DFT results

When Zn2Sn2As3P (No. 5) is calculated with DFT (r2SCAN), the computed band gap is 0.5 eV.
When Bi2O2(SO3) (No. 1) is calculated with hybrid DFT (HSE06), the computed direct band gap is 3.82 eV.
When Ti4Ni2C (No. 227) is calculated with DFT (r2SCAN), the bulk modulus B is 184 GPa.
We ran DFT (r2SCAN) on a (121)-oriented surface of La3Pd4Zn4 (No. 71) and found that its surface energy γ is 1.0 J/m2.